First-principles data

Crystal	Space group	System	Method	Ionization energy [eV]
InAlO₃ (10-10) surface	P6₃/mmc, hexagonal	-	r2SCAN+rVV10	5.78
GeSiC₂ (110) surface	P-4m2, tetragonal	-	r2SCAN+rVV10	5.52
Sn₄GeSe₅ (100) surface	Pnma, orthorhombic	-	r2SCAN+rVV10	4.76
RhSbTe (100) surface	P2₁3, cubic	-	DFT-r2SCAN	4.88
mercury indium selenide (001) surface	P-42m, tetragonal	-	r2SCAN+rVV10	5.54
tripotassium vanadate (011) surface	Pnma, orthorhombic	-	r2SCAN+rVV10	4.65
NbSiO₃N (100) surface	Ima2, orthorhombic	-	DFT-r2SCAN	7.23
KNaCu6S4	P-3m1	(0001) surface	r2SCAN+rVV10	4.29